Ca3Cu2Ga in P4/mmm was studied in DFT-r2SCAN, where its elastic constant C33 equals 69.95 GPa, its elastic constant C44 equals 28.18 GPa, its Poisson's ratio (Hill average) equals 0.259, its longitudinal speed of sound in a polycrystal equals 4.366 km/s, its transverse speed of sound in a polycrystal equals 2.489 km/s and its elastic Debye temperature equals 290.6 K. CSi3 in P-3m1 was studied in DFT-PBEsol, where its elastic constant C33 equals 315.2 GPa, its elastic constant C44 equals 67.19 GPa, its Poisson's ratio (Hill average) equals 0.258, its Vickers hardness (empirical estimate) equals 9.609 GPa, its longitudinal speed of sound in a polycrystal equals 8.414 km/s and its transverse speed of sound in a polycrystal equals 4.806 km/s.